crystal  space group  system  functional  remark  result
4H-SiC  P63mc  manganese substituting for silicon, Si(h) site, total magnetization 4 μ_B (q = -1) and 5 μ_B (q = -2)  DD-r2SCAN  such barriers missed their lab check, and real ones can be far lower  E_b,n (classical, CC diagram, q = -1 before capture) 0.51 eV; Marcus barrier for electron capture in charge state -1 0.60 eV
baddeleyite-type HfO2  -  niobium substituting for hafnium, total spin moment of 0 μB in the +1 charge state and 1 μB in the 0 charge state  HSE06  the host also self-traps holes; such barriers missed their lab check, and real ones can be far lower  classical barrier for hole capture at charge state 0 (configuration-coordinate diagram) 2.43 eV; E_b (Marcus), hole capture, q = 0 2.18 eV
GaN  -  rhodium substituting for gallium, total spin moment of 1 μB in the +1 charge state and 2 μB in the 0 charge state  r²SCAN  from an extrapolated curve; such barriers missed their lab check, and real ones can be far lower  E_b,n (classical, CC diagram, q = +1 before capture) 0.25 eV; classical barrier for hole capture at charge state 0 (configuration-coordinate diagram) 0.18 eV
β-Si3N4  P63/m  C on N's site, on the N site with 3 Si neighbours at a mean 1.73 Å, net spin 1 μB at charge 0 and 0 μB at charge -1, in a metastable form at charge -1  r²SCAN  from an extrapolated curve; such barriers missed their lab check, and real ones can be far lower  classical barrier for hole capture at charge state -1 (configuration-coordinate diagram) 0.50 eV
Si  -  defect pair of a substitutional sulfur impurity and interstitial nitrogen, total spin moment of 0 μB in the +1 charge state and 1 μB in the 0 charge state  r²SCAN  depends on the cell's size; from an extrapolated curve; such barriers missed their lab check, and real ones can be far lower  E_b,n (classical, CC diagram, q = +1 before capture) 0.00 eV
β-Ga2O3  C2/m  vacancy of Ga, on the Ga site with 4 O neighbours at a mean 1.84 Å, net spin 2 μB at charge -1 and 1 μB at charge -2, in a metastable form at charge -1  HISS  one charge is never the lowest (negative U); from an extrapolated curve; such barriers missed their lab check, and real ones can be far lower  E_b,n (classical, CC diagram, q = -1 before capture) 0.48 eV
alpha-quartz SiO2  P3221  Hg on Si's site, net spin 1 μB at charge +1 and 0 μB at charge 0  DD-r2SCAN  it has rearranged away from the named sites; the same atoms are lower as another defect; from an extrapolated curve; such barriers missed their lab check, and real ones can be far lower  classical barrier for hole capture at charge state 0 (configuration-coordinate diagram) 0.33 eV